First-principles data

Task: estimate the PBEsol result for a (100)-oriented In5PAs4 surface (space group I-4m2) (d_slab = 8.6 Å).
Answer: ionisation energy 4.96 eV

Task: estimate the r²SCAN result for NiFe (space group C2/m).
Answer: theoretical electronic band gap 0.00 eV